Simulation summary

Within PBEsol, Ta3NbRu2 (Amm2) is found to have a polycrystalline shear wave velocity of 2.220 km/s and a Debye temperature (elastic) of 294.4 K.
CsHgBrICl (P2_1/m) was studied in PBEsol, where its polycrystalline shear wave velocity equals 0.729 km/s and its Debye temperature (elastic) equals 69.92 K.
Within PET-OMat-S (machine-learned potential), ZrTi2Fe2Cu (I4mm) is found to have a polycrystalline shear wave velocity of 2.682 km/s and a Debye temperature (elastic) of 368.0 K.
Ba3Hf2ZrP6 (C2/m) was studied in r2SCAN, where its polycrystalline shear wave velocity equals 2.868 km/s and its Debye temperature (elastic) equals 325.0 K.
Within r2SCAN, Mg2YSc3Pd6 (I4mm) is found to have a polycrystalline shear wave velocity of 2.235 km/s and a Debye temperature (elastic) of 286.5 K.
Ag6AsPSe8 (Pm) was studied in PBEsol, where its polycrystalline shear wave velocity equals 1.327 km/s and its Debye temperature (elastic) equals 155.4 K.
Within r2SCAN, La4Y4Bi3Sb (I4mm) is found to have a polycrystalline shear wave velocity of 2.154 km/s and a Debye temperature (elastic) of 223.4 K.
Within PET-MAD-S 1.6 (machine-learned potential), BaSrAu2AsP (C2221) is found to have a polycrystalline shear wave velocity of 1.973 km/s and a Debye temperature (elastic) of 222.6 K.
Ce4Te3SeF4 (I4mm) was studied in SevenNet-0 (machine-learned potential), where its polycrystalline shear wave velocity equals 1.809 km/s and its Debye temperature (elastic) equals 213.6 K.
Within PET-OMAD-S+D3(BJ) (machine-learned potential), MgZn2V2O8 (C2/m) is found to have a polycrystalline shear wave velocity of 3.708 km/s and a Debye temperature (elastic) of 558.5 K.
Within PET-OMat-S (machine-learned potential), NiCu3Ru5 (Imm2) is found to have a polycrystalline shear wave velocity of 3.025 km/s and a Debye temperature (elastic) of 428.9 K.
Mg2Zn3SSe4 (Cm) was studied in PBEsol, where its polycrystalline shear wave velocity equals 2.285 km/s and its Debye temperature (elastic) equals 267.9 K.
Al5N4P (Imm2) was studied in PET-OMat-S (machine-learned potential), where its polycrystalline shear wave velocity equals 5.654 km/s and its Debye temperature (elastic) equals 812.7 K.
PdCu2Ag6 (Immm) was studied in EAM (force field), where its polycrystalline shear wave velocity equals 1.894 km/s and its Debye temperature (elastic) equals 252.7 K.
Rh4MnNiSe12 (P-1) was studied in MACE-MPA-0 (machine-learned potential), where its polycrystalline shear wave velocity equals 2.187 km/s and its Debye temperature (elastic) equals 270.4 K.
Within EAM (force field), PdCuAgAu5 (C2/c) is found to have a polycrystalline shear wave velocity of 1.469 km/s and a Debye temperature (elastic) of 196.3 K.